Simulation summary

vapor-phase conversion of NiCl2 and SiH3 into NiCl and SiH3Cl by an abstraction mechanism / ωB97X-D3(BJ) / Hirshfeld atomic charge of nickel in product 1: 0.33 e / Si-Cl bond length in the second product (bond formed by the reaction): 2.05 angstrom / second-product Mayer bond order for the newly created Si–Cl bond: 1.13 / Hirshfeld (stockholder) charge on the second product's Si atom: 0.34 e